First-principles data

Li2Be2CS (space group P4mm) by RPBE → theoretical bandgap energy 1.50 eV